compound; symmetry; case; theory; remark; result
Al2O3-covered GaN(0001); -; "O atom (bonded to 3 Al at 1.77 to 2.08 Å; 3.0 Å from the defect's centre; 3.4 Å into the amorphous Al2O3 from the interface at the Ga face (0001) of GaN) at an O vacancy (charge +2; 0.8 Å into the amorphous Al2O3 from the interface at the Ga face (0001) of GaN) in a stack"; HSE06 ΔSCF; "atoms' shifts narrowly missed their lab check; one small model of the interface; the glass has partly ordered; includes a wider rearrangement of the stack"; O 1s core-level shift with respect to the mean binding energy in the interior of a-Al2O3 without the defect 0.15 eV
the reaction Ru(PF3)5(g) + 10 NH3(g) → Ru(s) + 5 N2(g) + 5 PH3(g) + 15 HF(g); -; -; optB88-vdW//rev-vdW-DF2; this method missed its lab check, putting depositions too far uphill; "reaction energy (electronic) 17.75 eV; ΔG_rxn (200 °C, each gas at 1 bar) 5.80 eV; ΔG_rxn (300 °C, each gas at 1 bar) 3.75 eV; ΔG_rxn (400 °C, each gas at 1 bar) 1.69 eV"
Co single atom on pristine 1T-phase PtSe2 monolayer, free-standing; -; -; rev-vdW-DF2 on r2SCAN+rVV10 geometries; the same calculation in r2SCAN+rVV10 missed its lab check; "E_sheet + E_free atom − E_sheet+atom at the most stable site 2.55 eV; transition-state energy for penetration relative to the free atom -1.60 eV"
amorphous Al2O3 surface bearing 7.2 OH groups per nm²; -; "Mo(C6H6)2 adsorbed on a full inhibitor layer of aniline (bound by aniline + OH* → C6H6N* + H2O; 4.5 per nm²), 10 Pa gas pressure, 1.11 nm² cell"; transition-state theory on HSE06-D3(BJ)//r2SCAN+rVV10; "not checked against measurements; a structure isn't fully relaxed; one patch of a glass that a learned potential made; the slab has a lower form; with estimated vibrations"; lg θeq for molecular adsorption at 250 °C, with no reactions considered -7.4
wurtzite Al0.75Sc0.25N with B on 12.5% of the cation sites; -; stress-free, one quasi-random Al30Sc12B6N48 cell; r2SCAN+rVV10; not checked against measurements; "a-axis lattice constant 3.199 Å; lattice constant c 4.857 Å"
the reaction MoO2(acac)2(g) + 12/7 Al(CH3)3(g) → Mo(s) + 12/7 Al(acac)(CH3)2(g) + 2/7 Hacac(g) + 3/7 CHCCCH(g) + 2 H2O(g); -; Hacac: acetylacetone (enol), acac: acetylacetonate; CCSD(T) with measured sublimation enthalpies; -; ΔHr at 298 K -1.67 eV
InGaZnO4; P2/m; Tc on Ga's site, Ga and Zn ordered in rows, charge +2, spin 1, about Cs symmetry, nucleus: O with 1 Tc at 1.94 Å and 3 In at 2.25 to 2.31 Å, 1.94 Å from the atom with the most spin; r2SCAN on HSE06 geometries; -; "¹⁷O quadrupole coupling constant -2.32 MHz; net unpaired spin inside the atomic Voronoi polyhedron 0.112 electrons"
alpha-quartz silicon(IV) oxide; -; P atom occupying a Si lattice site complexed with a native O interstitial, charge +1, atom: O with 1 O at 1.47 Å and 1 P at 1.58 Å, part of the defect; PBEsol ΔSCF on r2SCAN geometries; "such values missed their lab check; less sure, as charge may have moved towards the hole"; O 1s XPS chemical shift relative to the defect-free host 3.09 eV
reaction Ir(MeCp)(cod)* → Ir(cyclo[CCH2CH2CHCHCH2CH2CH])(MeCp)* + H* on Ir(111) precovered with 5.6 NH per nm²; -; 1.61 nm² cell, cod: 1,5-cyclooctadiene; harmonic transition-state theory on r2SCAN+rVV10//rev-vdW-DF2; "the same calculation in rev-vdW-DF2 missed its lab check on clean surfaces' barriers; the layer has a lower arrangement that the search missed; the search may have missed a lower arrangement of the layer; may be too fast, as any rise to the separated fragments isn't counted"; "base-10 logarithm of the forward reaction rate constant in s⁻¹ at 200 °C 4.2; base-10 logarithm of the forward reaction rate constant in s⁻¹ at 300 °C 5.8; base-10 logarithm of the forward reaction rate constant in s⁻¹ at 400 °C 6.9"
P substituting for Si at the Σ5 (210)[001] symmetric tilt grain boundary in fluorite NiSi2; -; 1.30 nm² per solute atom; DFT-PBEsol; not checked against measurements; E_seg,min (from a substitutional site in bulk NiSi2, negative if bound) -0.69 eV
the reaction Ir(CH2CHCH2)3* → Ir(CH2CHCH2)2* + CH2CHCH2* on Si-terminated IrSi(011) (axes b < a < c); -; -; RPBE//rev-vdW-DF2; "the barrier may be far too high, as the path may not begin at the reactant's lowest pose; DFT didn't follow the whole path"; "barrier height from the adsorbed reactant to the transition state 1.03 eV; apparent activation barrier, referenced to the gas-phase reactant 0.37 eV"
the gas-phase reaction AlEt3(py) → AlEt3 + pyridine; -; py: pyridine; a collision-limit estimate on CCSD(T)//PBE0-D3(BJ); not checked against measurements; "log10 k∞ (s⁻¹), upper bound, 200 °C 5.8; log10 k∞ (s⁻¹), upper bound, 300 °C 8.0; log10 k∞ (s⁻¹), upper bound, 400 °C 9.5"
single gas-phase pair of neutral Na and Ta atoms; -; lowest state found, referenced to the free atoms; scalar-relativistic LDA; not checked against measurements; "interatomic potential at 0.25 Å 7650.8 eV; interatomic potential at 0.3 Å 4887.5 eV; interatomic potential at 0.35 Å 3239.2 eV; interatomic potential at 0.4 Å 2237.3 eV; interatomic potential at 0.45 Å 1595.0 eV; interatomic potential at 0.5 Å 1158.7 eV"
NiAl (CsCl prototype), Σ3 (111)[1-10] symmetric tilt grain boundary, Si on Al site; -; 0.57 nm² per solute atom; DFT-PBEsol; not checked against measurements; E_seg,min (from a substitutional site in bulk NiAl, negative if bound) -0.15 eV
amorphous gallium zinc oxide with an atomic Ga:Zn ratio of 2:1; -; "O atom (bonded to 1 Ga and 2 Zn; 3.17 Å from the defect) at an O vacancy holding one H (charge -1; as H on metal; the missing O was bonded to 3 Ga; nearest metals Ga at 1.9 Å, Ga at 1.9 Å, Ga at 2.3 Å, Zn at 3.2 Å and Ga at 3.3 Å)"; DFT-r2SCAN; "not checked against measurements; a learned potential made the glass; metals trap two of the electrons, and in HSE06 such forms are almost never as stable as charge +1; without the cell's charged background, about 0.2 eV higher per unit of positive charge; with the core hole its sign may differ"; "ΔEB(O 1s, initial state) with respect to the pristine-film O average -0.57 eV; initial-state chemical shift of the O 1s XPS binding energy from the same atom's defect-free value 0.04 eV"
short-circuited W(110)/Hf0.5Zr0.5O2(001)/W(110) capacitor with a polar Pca2_1 film; -; 8 cation planes thick, ordered alloy, bcc W strained to fit the film, abrupt single-domain model, polarization counted from cubic fluorite, with W in place of all the outermost cations and 1 O added for each outermost cation at its top interface, at the top electrode; spin-polarized r2SCAN+rVV10 on geometries relaxed without spin; "the same calculation in r2SCAN+rVV10 missed its lab check; includes any change in the interface's bonding"; ΔΦB for electrons (P away from electrode − P toward electrode) 0.93 eV
bixbyite diindium trioxide; Ia-3, #206; F atom occupying an O lattice site complexed with an In vacancy defect, charge -1, spin 1/2, on the In site with 6 O at a mean 2.19 Å, about C1 symmetry, nucleus: In with 6 O at 2.05 to 2.28 Å, 2.28 Å from the atom with the most spin; PBEsol on HSE06 geometries; "this charge is never the stable one; the isotropic part lacks core polarization"; "¹¹⁵In isotropic hyperfine constant -70.4 MHz; anisotropic ¹¹⁵In hyperfine interaction constant b (A∥ = a + 2b) -1.96 MHz"
(001)-oriented SrTiO3/BaZrO3 perovskite superlattice; -; 1 and 1 cation planes in turn, stress-free, space group Pc, pseudocubic axes a ≤ b; PBEsol on r2SCAN+rVV10 geometries; not checked against measurements; "average titanium Born charge along a 5.58 e; mean Born charge of titanium in the b direction 5.58 e; average Born effective charge of Ti along the c axis 6.11 e; average zirconium Born charge along a 6.10 e; mean Born charge of zirconium in the b direction 6.10 e; average Born effective charge of Zr along the c axis 6.53 e"
tetragonal (P42/nmc) HfO2 with Al on 3.12% of the cation sites and F on 1.56% of the anion sites; -; stress-free, one quasi-random Hf31AlO63F cell; r2SCAN+rVV10; "not checked against measurements; the tetragonal cell is distorted, and is tetragonal only on average; the atoms moved further after the cell was relaxed, which leaves some stress"; "BH 206 GPa; isotropic aggregate shear modulus, (GV + GR)/2 76 GPa"
α-Ga2O3; R-3c; interstitial H, with the pure elements as reservoirs; rev-vdW-DF2 with HSE06 band edges; not checked against measurements; "defect formation energy with EF halfway between the VBM and CBM -0.15 eV; stable charge state q at midgap EF 1 e"
unfunctionalized Cu2O(111); -; ordered monolayer of the carboxylic acid C19H38O2 (R-COOH → RCOO* + H*, R = octadecyl, H* on a surface anion), surface density 4.84 molecules per nm², 3 in each cell; rev-vdW-DF2; "this kind of calculation missed its lab check; such changes were mostly too negative; a non-stoichiometric surface may be more stable; not every molecule is bonded to the surface; protons moved, so the layer isn't quite the equation's product; includes a rearrangement of the surface"; ΔΦ (vacuum level shift, no band bending) -1.56 eV
amorphous HfO2 surface bearing 6.7 OH groups per nm²; -; "reaction C4H9S* + H2 → BuSH + H* at a full inhibitor layer of butanethiol (bound by BuSH + OH* → C4H9S* + H2O; 3.3 per nm²), 1.19 nm² supercell"; r2SCAN+rVV10; one patch of a glass that a learned potential made; zero-point vibrational energy (ZPVE) correction to the transition-state energy vs separated reactants 0.09 eV
zinc-blende aluminium arsenide; F-43m, #216; Sb atom occupying an Al lattice site, neutral charge state; DFT-r2SCAN; -; Sb displacement from the ideal lattice site 0.00 Å
complex of Ga(C2H5)3 with atomic hydrogen that precedes the gas-phase abstraction yielding Ga(CH3CH)(C2H5)2 and H2; -; multiplicity: doublet; PBE0-D3(BJ)//ωB97X-D3(BJ); not checked against measurements; ΔH(298 K) relative to separated reactants -73.7 kJ/mol
a-InGaZnO (In:Ga:Zn = 2:3:1); -; "O atom (neighbours Ga at 1.83 Å (which has 4 O), Ga at 1.84 Å (3 O), Zn at 1.96 Å (4 O); 2.39 Å from the defect) at an O vacancy (charge +1; the missing O was bonded to 2 In and 1 Ga; nearest metals Ga at 1.6 Å, In at 2.5 Å, In at 2.6 Å, Zn at 2.9 Å and Ga at 2.9 Å)"; LAK on r2SCAN geometries; "not checked against measurements; a learned potential made the glass; this form is never the stable one in HSE06"; "¹⁷O isotropic hfcc -90.0 MHz; principal ¹⁷O hyperfine coupling constant of smallest magnitude -81.0 MHz; intermediate-magnitude principal value of the ¹⁷O hyperfine tensor -82.0 MHz; largest-magnitude ¹⁷O A-tensor principal component -108 MHz"
amorphous hydrogenated silicon carbonitride (a-SiCN:H) containing 39 at.% hydrogen (Si36N22C28H54 model); -; one HCl molecule, at the diffusion bottleneck of one model cell, within a ring of 9 silicon, 6 carbon and 3 nitrogen atoms, centred 2.03 Å from the nearest atom of the undistorted glass, with a closest contact of 1.95 Å between H and C; PBE0-D3(BJ) on r2SCAN+rVV10 geometries; "not checked against measurements; the glass is a bond-switching model; for the intact gas, which may also react with the glass; the top is approximate, as no saddle converged"; "Ea for permeation (highest transition state on the easiest route through the glass vs. the free gas) 0.45 eV; overall diffusion barrier along the optimal minimum-energy path (MEP) through the glass, referenced to the lowest-energy site 0.84 eV"
interface model 2 of SiO2 on Si(001); -; Si dangling bond (backed by three Si, a centre of the Pb family) near the interface, 1.2 Å into the Si from interface 2, total charge 0, reaction: Si-H + H2O → Si-OH + H2; r2SCAN+rVV10; "one path at one site in one model; not checked against measurements"; EFS − EIS -0.33 eV
titanium monosilicide (TiSi); Pnma, #62; jump of one host Si atom into a neighboring Si vacancy, d = 3.42 Å, Δ(x, y, z) = (0.5, 0, -0.21) in fractional coordinates; LAK + a wind-force scattering model; "the same calculation in r2SCAN missed its lab check; may be far off, as the crystal has few carriers; its sign is often wrong in transition metals"; electromigration wind-force coefficient K, Z*_wind × ρ, with j parallel to the jump vector (negative = force in the direction of electron flow) 100 μΩ-cm
gas-phase reaction [BeBr2]2 → 2 BeBr2; -; -; a collision-limit estimate on ωB97M(2)//PBE0-D3(BJ); not checked against measurements; "log10 k∞ (s⁻¹), upper bound, 200 °C 6.4; log10 k∞ (s⁻¹), upper bound, 300 °C 8.3; log10 k∞ (s⁻¹), upper bound, 400 °C 9.6"
Si-N cleavage by F⁻(aq) + NH4⁺(aq) in Si(NH2)2(OH)-NHSiH3 (SiN cluster model); -; 3 additional explicit water molecules, 1 M preassociated etchant, associative pathway; LC-ωPBE-D3(BJ)/SMD//B3LYP-D4; this method missed its lab check; "reactant-complex free energy at 25 °C, referenced to the free reactants 12.7 kJ/mol; Gibbs energy of activation Δ‡G for TS1 measured from the isolated reactants (formation of the Si-F bond, 25 °C) 46.3 kJ/mol; G(first intermediate, adduct) − G(separated reactants) at 25 °C 33.9 kJ/mol; ΔG(IM2) relative to isolated reactants (adduct, T = 25 °C) -12.6 kJ/mol; relative Gibbs energy of intermediate 3 (adduct, 25 °C, separated reactants = 0) 9.4 kJ/mol; Gibbs free energy change at 25 °C from the separated reactants to transition state 4 (H-transfer step) 36.6 kJ/mol"
D022 Al3Nb(112) / 2.4 O atoms per nm² / D022 Al3Nb(112) junction; -; bottom layer named first, in-plane close-packed rows parallel, upper lead aligned with lower lead; PBEsol + Landauer transport; "the same calculation in r2SCAN missed its lab check on sharp joins of pure metals; an idealized interface; sensitive to the cell, as the crystal has few channels"; "resistance-area product 6.14 fΩ m²; 1 − T̄ (T̄ = mean electron transmission probability) 40.0 %; area-normalized Landauer conductance 0.06509 ×10¹⁵ S/m²"
Cl-covered Si(001)-2×1; -; "reaction BH3(g) + Cl* → BH2* + HCl(g) (exchange with a surface group; the two bonds swap partners) at a surface Ge atom next to Si, 2.36 nm² cell"; rev-vdW-DF2//r2SCAN+rVV10; not checked against measurements; "E(TS) − E(adsorbed reactants) 1.61 eV; transition-state energy relative to the separated reactants 1.28 eV; reverse activation barrier Ea,r with respect to the adsorbed products 1.39 eV; overall energy barrier including desorption (largest rise from any state to a subsequent one) 1.61 eV"